r²SCAN predicts that an In atom (bonded to 6 O; 3.63 Å from the defect) at an O vacancy holding two H (charge +2; as one H on metal and a hydroxyl; the missing O was bonded to 1 In and 2 Zn; nearest metals Zn at 1.9 Å, In at 2.2 Å, Zn at 2.4 Å, In at 3.1 Å and Zn at 3.6 Å) in a-In–Ga–Zn–O with cation ratio In:Ga:Zn = 2:1:3 (remark: not checked against measurements; a learned potential made the glass; without the cell's charged background, about 0.2 eV higher per unit of positive charge; with the core hole its sign may differ) has an initial-state In 1s binding-energy shift (relative to its element's mean in the defect-free film) of 0.06 eV and an initial-state In 1s binding-energy shift (relative to the same atom without the defect) of 0.16 eV.

ωB97M-V/SMD//B3LYP-D4 with no outer waters predicts that the aqueous conversion of [WO2(C2H4NO2)(OH)(H2O)] (distorted octahedral, singlet, ligand bound by 1 amine N and 1 carboxyl O) to [WO2(C2H5NO2)(OH)2(H2O)] (octahedral, singlet, ligand bound by 1 carboxyl O, protonated at amine N) (balanced by liquid water; ligand, in any protonation state: glycinate) (remark: not checked against measurements) has a standard Gibbs energy change at 25 °C of 3.2 kJ/mol.

LAK on r2SCAN geometries predicts that an O atom (bonded to 1 In and 2 Ga; 2.97 Å from the defect) at an O vacancy holding one H (charge -1; as H on metal; the missing O was bonded to 3 In; nearest metals In at 2.0 Å, In at 2.2 Å, In at 2.3 Å, Ga at 3.2 Å and Zn at 3.6 Å) in InGaZnO4 in a low-density amorphous state at 4.75 g/cm³ (remark: such values missed their lab check; a learned potential made the glass; it may ionize in a larger cell; metals trap two of the electrons, and in HSE06 such forms are almost never as stable as charge +1) has a quadrupole coupling C_Q of ¹⁷O of 6.08 MHz.

HSE06 predicts that missing O atom with S added, near the boundary of amorphous Al2O3 on amorphous InGaZnO4 (0.2 Å from interface 1 on the amorphous InGaZnO4 side) (remark: one site in one model) has a net spin moment (charge state +1) of 1 μB, a length of the S atom's shortest bond, to Ga (charge state +1) of 2.255 Å, an intrinsic atomic orbital (IAO) charge of the S atom (charge state +1) of -0.31 e and a largest Hirshfeld spin of one atom, on S (charge state +1) of 0.40 μB.

scalar-relativistic ωB97M-V gives an isolated neutral Ga–Sn atom pair (lowest electronic state found, relative to the separated-atom limit) (remark: not checked against measurements) an interaction energy (2.2 Å apart) of -0.878 eV and an interaction energy (2.4 Å apart) of -1.643 eV.

B2GP-PLYP-D3(BJ)//ωB97X-D3(BJ) predicts that the electron-attachment-induced fragmentation of vapor-phase SiOFBr into SiFBr⁻ and neutral O (remark: not checked against measurements) has a thermochemical threshold energy at 0 K of 4.49 eV.

r2SCAN+rVV10 on rev-vdW-DF2 geometries gives an ordered monolayer of the phosphonic acid C4H11O3P (R-PO(OH)2 → RPO3H* + ½ H2, R = butyl) on (0001) face of bare cobalt (areal density 3.81 nm⁻², 1-molecule supercell) (remark: not checked against measurements) a reaction energy per molecule (from the uncoated surface and the gas, negative if favourable) of -2.13 eV and a work function of the uncoated surface of 5.11 eV.

r2SCAN+rVV10 gives a Cl atom (in Cl3Hf; bonded to Hf; Cl-Hf 2.33 Å) of reacted HfCl4 (split into Cl3Hf (on F and O) and Cl (on Al)) on F-terminated amorphous Al2O3 (7.2 F nm⁻²) (at a coverage of 0.90/nm²) (remark: one small patch, and a learned potential made the glass; the surface is metastable, as it has a lower form; other products may be lower) a height above the adsorbate-free surface's top heavy atom of -0.4 Å.

harmonic transition-state theory on RPBE//rev-vdW-DF2 gives the reaction RuO3* → RuO2* + O* on Ru(0001) (remark: the saddle has no imaginary mode on a rigid slab) a log10 of the forward rate constant in s⁻¹ (200 °C) of 7.8, a log10 of the forward rate constant in s⁻¹ (300 °C) of 8.7, a log10 of the forward rate constant in s⁻¹ (400 °C) of 9.3, a log10 of the backward rate constant in s⁻¹ (300 °C, per site at unit coverages) of 5.5 and a log10 of the reaction probability per collision from the gas (300 °C) of 0.0.

HSE06 gives V_Ge in diamond-cubic germanium [Fd-3m, No. 227] (at the measured lattice, charge -3, spin 1/2, about C1 symmetry, nucleus: Ge with 4 Ge at 2.45 to 2.48 Å, 7.53 Å from the atom with the most spin) (remark: probably depends on the cell's size; sensitive to the k-mesh; the isotropic part lacks core polarization) an isotropic ⁷³Ge hyperfine coupling a of -8.35 MHz and an axial ⁷³Ge hyperfine coupling b (A∥ = a + 2b) of -1.94 MHz.

optB88-vdW//r2SCAN+rVV10 predicts that the reaction O-H* + Hf(NMe2)4 → O-Hf(NMe2)3* + HNMe2 (Hf(NMe2)4 = tetrakis(dimethylamido)hafnium) at a full inhibitor layer of trimethoxy(propyl)silane (bound by Si(nPr)(OMe)3 + H* → SiC5H13O2* + CH4O; 1.8 per nm²) on TiN(111) covered by a complete O layer continuing the N sublattice, with H on one third of the O atoms (simulation cell cross-section 1.62 nm²) (remark: not checked against measurements; a surface atom is drawn up, over an unknown barrier; the separated products may be too high) has a reaction energy (from the separated reactants to the separated products) of -0.23 eV.

r2SCAN+rVV10 predicts that Y dopant on the Hf site at the 180° (010) domain wall in orthorhombic Pca2_1 HfO2 (DW type: tetragonal pattern conserved with no polar-layer offset, charge: -1, defect position in nonpolar parent cell: (0, 0, 0), DW area per defect: 53 Å², DW motion: O stays in its cation tetrahedron) (remark: not checked against measurements; a well on the path isn't counted; uncorrected for its images' field, which can attract the wall) has a highest overall climb for the wall to pass the defect (easier direction) of 0.436 eV and a highest overall climb for the wall to pass the defect (harder direction) of 0.461 eV.

r2SCAN ΔSCF on r2SCAN+rVV10 geometries predicts that a surface Si atom (bonded to 3 N, and to C of the adsorbate; 0.2 Å below the adsorbate-free surface's top heavy atom; one of 2 alike) beside reacted AlMe2Cl (split into Al (on N), 2 × CH3 (on Si) and Cl (on Si)) on bare (0001)-oriented β-Si3N4 surface (at a coverage of 0.67/nm²) (remark: its lab check passed, but had no case like this; the surface is metastable, as it has a lower form; other products may be lower) has a core-level Si 2p3/2 binding energy (from the vacuum level of the adsorbate-free surface, calibrated to one measured line) of 106.95 eV, a core-level Si 2p3/2 binding-energy shift (relative to the substrate's own line) of 0.14 eV, an initial-state part of the Si 2p3/2 shift (relative to the substrate's own line) of 0.09 eV and a final-state (screening) part of the Si 2p3/2 shift (relative to the substrate's own line) of 0.05 eV.

r2SCAN+rVV10 gives an unsupported 4-cation-layer slab model of the rutile (P42/mnm) TiO2 (110) surface (2×1 periodicity, 2 × (oxygen exchanged for NH) on each of the two faces per 38 Å² cell) (remark: not checked against measurements) a spacing between cation layers 1 and 2 (counted from the surface, mean of both faces) of 3.213 Å and a spacing between cation layers 2 and 3 (counted from the surface, mean of both faces) of 3.275 Å.

scalar-relativistic PBE0 gives an isolated neutral Sc–Fe atom pair (head-on impact, CM-frame energies, lowest electronic state obtained) (remark: not checked against measurements) a distance of closest approach (at 1000 eV) of 0.503 Å and a distance of closest approach (at 3000 eV) of 0.3368 Å.

r²SCAN predicts that Fe on Ga's site in wurtzite GaN [P63mc] has a local moment on the Fe atom (charge 0, in its PAW sphere) of 3.89 μB and a local moment on the Fe atom (charge -1, in its PAW sphere) of 3.42 μB.

RPBE on r2SCAN+rVV10 geometries gives Ti adatom on a free-standing 1H-WSe2 monolayer with a nearest-neighbour Se divacancy in the top layer (remark: not checked against measurements; the top is a crossing of two electronic states) a barrier to pass through the sheet from where it lands (from above) of 3.45 eV and a barrier to pass through the sheet from where it lands (from below) of 0.56 eV.

HSE06 predicts that Ir_Hf in m-hafnia (spin-polarized, total moment 1 μB at charge state 0 and 0 μB at charge state -1) (remark: such energies were too low in their lab check) has a vertical emission energy if radiative (electron capture at charge 0) of 2.24 eV and a vertical photoionization energy (electron release from charge -1) of 3.96 eV.

r2SCAN+rVV10 predicts that RuCp2 adsorbed on a free monolayer of MoS2, with one top S in 16 missing (associative (non-dissociative) adsorption at 0.72 nm⁻²) (remark: the gap nearly closes, so it's sensitive to the cell and method) has a deformation energy of the surface of 0.00 eV, a deformation energy of the adsorbate of 0.01 eV, an interaction energy of the deformed adsorbate and surface of -0.56 eV and a nonlocal dispersion term of the adsorption energy of -0.45 eV.

RPBE + transition-state theory with r2SCAN vibrations gives orthorhombic dinickel silicide [Pnma, No. 62] (Ni-rich by 0.2 at.%) (remark: the same calculation in r2SCAN missed its lab check on diffusion in compounds; a lower path may exist) a Arrhenius activation energy at 300 °C of the net-transport (not tracer) diffusivity of whole formula units (along a) of 2.24 eV, a log10 of the net-transport (not tracer) diffusivity of whole formula units in cm²/s at 100 °C (along a) of -32.1, a log10 of the net-transport (not tracer) diffusivity of whole formula units in cm²/s at 300 °C (along a) of -21.6 and a log10 of the net-transport (not tracer) diffusivity of whole formula units in cm²/s at 400 °C (along a) of -18.6.

r2SCAN ΔSCF on r2SCAN+rVV10 geometries gives an S atom (bonded to 2 O, and to 2 Ru of the surface) of intact adsorbed SO2 on bare (110) face of RuAl (at a coverage of 1.00/nm²) (remark: its lab check passed, but had no case like this) a core-level S 2p3/2 binding energy (from the Fermi level, calibrated to one measured line) of 164.95 eV.

transition-state theory on ωB97M-V//r2SCAN+rVV10 predicts that the reaction O-BCl2* + H2O → O-BCl(OH)* + HCl (co-reactant's ligand exchange; following O-H* + BCl3 → O-BCl2* + HCl; the grafted B is bonded to one O of the surface) on SiO2(101) surface (α-cristobalite) bearing 4.9 OH/nm² as single silanols (periodic surface cell, 1.63 nm²) (remark: r2SCAN+rVV10 missed its lab check on barriers) has a log10 of the rate constant of crossing the barrier in s⁻¹ (from the adsorbed state, 400 °C) of 8.8.

TASK on r2SCAN+rVV10 geometries gives an MFM capacitor at V = 0 (film: Pca21 Hf0.5Zr0.5O2 (001), both electrodes: W (110)) (8 cation layers, chemically ordered alloy, body-centered cubic W strained into lattice match with the film, sharp-interface monodomain model, P relative to Fm-3m fluorite, top-interface O excess of 1/6 per terminating cation, polarized from bottom to top) (remark: not checked against measurements) a shift of the top interface's electron barrier from the stoichiometric interface's of -0.03 eV.

ωB97X-D3(BJ) predicts that the transition state for the gas-phase ligand-exchange reaction WF6 + BCl3 → WClF5 + BCl2F (step 1 of 2 on the singlet surface) has a magnitude of the imaginary frequency of 229 cm-1 and a total Hirshfeld charge on the first reactant's atoms of 0.03 e.